Calculated properties

According to r²SCAN+rVV10, an O vacancy with added 2 F near the interface of amorphous HfO2 on monolayer WSe2 (depth in a-HfO2 = 2.0 Å, relative to interface 1) (remark: one site in one model; the defect moves or rebonds away from this site; includes a wider rearrangement of the stack; a lower structure may be missing; not checked against measurements) has a binding energy (positive if bound) relative to 2 separate atoms of interstitial F 5.5 Å into the amorphous HfO2 (Fermi level at the VBM of monolayer WSe2) of 3.72 eV, a binding energy (positive if bound) relative to 2 separate atoms of interstitial F 5.5 Å into the amorphous HfO2 (Fermi level at mid-gap of monolayer WSe2) of 3.72 eV and a binding energy (positive if bound) relative to 2 separate atoms of interstitial F 5.5 Å into the amorphous HfO2 (Fermi level at the CBM of monolayer WSe2) of 3.72 eV.